Simulation summary

AuPtZr (I4mm, no. 107), (110) surface | PET-MAD (on structures that it relaxed, not DFT) | barrier to splitting gaseous H2 by a learned potential, which relaxed the structures: 0.03 eV | barrier to splitting adsorbed H2 by a learned potential, which relaxed the structures: 0.40 eV
SrSn (Cmcm), (111) surface | r2SCAN | work function: 3.38 eV
CHf4S (Pnma, no. 62) | r2SCAN | formation energy: -0.89 eV/atom
B8Li3N9 (Cm, no. 8), (100) surface | r²SCAN+rVV10 (remark: may be polar) | surface energy: 0.70 J/m2
layered perovskite LiO4TiY (P-42_1m, no. 113) | r²SCAN+rVV10 | net magnetic moment: 0.00 μB/atom
LaZn2 (Fd-3m, no. 227) | LDA | density: 7.74 g/cm³ | states at Fermi level: 0.44 per eV per atom
K3Bi4Te8 (P-3m1) | r2SCAN | net magnetic moment: 0.00 μB/atom
LuIn (P4/mmm) | PBE | density: 9.55 g/cm³ | energy above competing phases: -14 meV/atom | cohesive energy: 3.63 eV/atom | states at Fermi level: 0.81 per eV per atom
AuLiO2 (C2/m, no. 12), (20-1) surface | r²SCAN+rVV10 | surface energy: 0.66 J/m2
CaN2Th (I4_1/amd, no. 141) | r2SCAN | formation energy: -1.64 eV/atom
Cl2Mg4O3 (P-3m1, no. 164) | r2SCAN | calculated least direct gap: 3.56 eV
Au2LaTh (Amm2, no. 38), (001) surface | r2SCAN | surface energy: 0.88 J/m2